crystal	symmetry	method	remark	result
LaMn2SiGeC	P4mm	WC	doubtful: it includes the strain energy of another functional's geometry	formation enthalpy -0.4 eV per atom
ScS (scandium monosulfide)	P6_3/mmc, #194	PET-OMat-S (machine-learned potential)	-	shear modulus (VRH average) 48.06 GPa; VRH-averaged elastic modulus E 122.6 GPa; single-crystal elastic constant C11 135.1 GPa; single-crystal elastic constant C12 38.20 GPa; single-crystal elastic constant C13 88.13 GPa; single-crystal elastic constant C33 158.8 GPa